Simulation summary

We ran r2SCAN on the Ca-Ag-Sn compound Ca₈Ag₂Sn (space group C2/m, #12) and found that its C_abs/V of a small sphere in water (400–700 nm) is 39 μm²/μm³ and its C_abs/V of a small sphere in water (700–1350 nm) is 6.2 μm²/μm³.
We ran r2SCAN on the La-Rh-In compound La₂RhIn (space group Cmcm, #63) and found that its C_abs/V of a small sphere in water (400–700 nm) is 17 μm²/μm³ and its C_abs/V of a small sphere in water (700–1350 nm) is 7.2 μm²/μm³.
We ran r2SCAN+rVV10 on Cs₂Se₃S₂ (space group C2/m, #12) and found that its C_abs/V of a small sphere in water (400–700 nm) is 14 μm²/μm³ and its C_abs/V of a small sphere in water (700–1350 nm) is 9.0 μm²/μm³.
We ran r2SCAN on the Mg-In-Sn compound MgIn₈Sn₂ (space group C2/m, #12) and found that its C_abs/V of a small sphere in water (400–700 nm) is 8.2 μm²/μm³ and its C_abs/V of a small sphere in water (700–1350 nm) is 2.2 μm²/μm³.
When the Ca-La-Sn compound CaLa₃Sn₁₂ (space group P4/mmm, #123) is calculated with r2SCAN, the C_abs/V of a small sphere in water (400–700 nm) is 13 μm²/μm³ and the C_abs/V of a small sphere in water (700–1350 nm) is 2.4 μm²/μm³.
We ran r2SCAN on the palladium indium arsenide Pd₆In₂As (space group P6̄2m, #189) and found that its C_abs/V of a small sphere in water (400–700 nm) is 19 μm²/μm³ and its C_abs/V of a small sphere in water (700–1350 nm) is 6.4 μm²/μm³.
We ran r2SCAN on the Hf-Ni-Cu-In compound Hf₂Ni₃CuIn₂ (space group P3m1, #156) and found that its C_abs/V of a small sphere in water (400–700 nm) is 12 μm²/μm³ and its C_abs/V of a small sphere in water (700–1350 nm) is 8.0 μm²/μm³.
When the Hf-Cu-Ga compound Hf₂Cu₂Ga₃ (space group Cmcm, #63) is calculated with r2SCAN, the C_abs/V of a small sphere in water (400–700 nm) is 14 μm²/μm³ and the C_abs/V of a small sphere in water (700–1350 nm) is 5.4 μm²/μm³.
When the cerium cobalt boride CeCo₄B (space group P6/mmm, #191) is calculated with r2SCAN, the C_abs/V of a small sphere in water (400–700 nm) is 12 μm²/μm³ and the C_abs/V of a small sphere in water (700–1350 nm) is 3.8 μm²/μm³.
When the Y-Ag-Sn compound YAg₂Sn₂ (space group P4/nmm, #129) is calculated with r2SCAN, the C_abs/V of a small sphere in water (400–700 nm) is 16 μm²/μm³ and the C_abs/V of a small sphere in water (700–1350 nm) is 4.5 μm²/μm³.
When the lanthanum aluminum silicide La₂AlSi₂ (space group P4/mbm, #127) is calculated with r2SCAN, the C_abs/V of a small sphere in water (400–700 nm) is 13 μm²/μm³ and the C_abs/V of a small sphere in water (700–1350 nm) is 3.9 μm²/μm³.
When the Sc-Cu-Al compound ScCu₃Al₂ (space group P6₃/mmc, #194) is calculated with r2SCAN, the C_abs/V of a small sphere in water (400–700 nm) is 16 μm²/μm³ and the C_abs/V of a small sphere in water (700–1350 nm) is 4.8 μm²/μm³.
We ran r2SCAN on Ti₂CO (space group I4₁/amd, #141) and found that its C_abs/V of a small sphere in water (400–700 nm) is 32 μm²/μm³ and its C_abs/V of a small sphere in water (700–1350 nm) is 5.3 μm²/μm³.
When Pt5Ge (space group C2/m) is calculated with r2SCAN, the C_abs/V of a small sphere in water (400–700 nm) is 15 μm²/μm³ and the C_abs/V of a small sphere in water (700–1350 nm) is 3.3 μm²/μm³.
We ran r2SCAN on the chromium manganese arsenide CrMnAs (space group F4̄3m, #216) and found that its C_abs/V of a small sphere in water (400–700 nm) is 11 μm²/μm³ and its C_abs/V of a small sphere in water (700–1350 nm) is 11 μm²/μm³.
When Pd4AuZn5 (space group P4/mmm) is calculated with r2SCAN, the C_abs/V of a small sphere in water (400–700 nm) is 30 μm²/μm³ and the C_abs/V of a small sphere in water (700–1350 nm) is 3.1 μm²/μm³.
When La₆AsP₃Se₂ (space group C2/m, #12) is calculated with r2SCAN+rVV10, the C_abs/V of a small sphere in water (400–700 nm) is 9.2 μm²/μm³ and the C_abs/V of a small sphere in water (700–1350 nm) is 15 μm²/μm³.
We ran r2SCAN on Ti3N2S (space group P63/mmc) and found that its C_abs/V of a small sphere in water (400–700 nm) is 31 μm²/μm³ and its C_abs/V of a small sphere in water (700–1350 nm) is 2.5 μm²/μm³.
When TiPt9Ga2 (space group P4/mmm) is calculated with r2SCAN, the C_abs/V of a small sphere in water (400–700 nm) is 8.2 μm²/μm³ and the C_abs/V of a small sphere in water (700–1350 nm) is 2.9 μm²/μm³.
When Au5Zn2 (space group Ibam) is calculated with r2SCAN, the C_abs/V of a small sphere in water (400–700 nm) is 21 μm²/μm³ and the C_abs/V of a small sphere in water (700–1350 nm) is 2.5 μm²/μm³.
When the Ca-Au-Ga-Al compound CaAu₄Ga₂Al (space group R3̄m, #166) is calculated with r2SCAN, the C_abs/V of a small sphere in water (400–700 nm) is 14 μm²/μm³ and the C_abs/V of a small sphere in water (700–1350 nm) is 2.9 μm²/μm³.
When the La-Pd-Tl compound LaPdTl (space group P6̄2m, #189) is calculated with r2SCAN, the C_abs/V of a small sphere in water (400–700 nm) is 17 μm²/μm³ and the C_abs/V of a small sphere in water (700–1350 nm) is 5.3 μm²/μm³.
When the calcium copper silver antimonide Ca₂Cu₃AgSb₄ (space group P4̄m2, #115) is calculated with r2SCAN, the C_abs/V of a small sphere in water (400–700 nm) is 12 μm²/μm³ and the C_abs/V of a small sphere in water (700–1350 nm) is 8.9 μm²/μm³.
When the hafnium tantalum nitride HfTaN (space group P3m1, #156) is calculated with r2SCAN, the C_abs/V of a small sphere in water (400–700 nm) is 15 μm²/μm³ and the C_abs/V of a small sphere in water (700–1350 nm) is 4.8 μm²/μm³.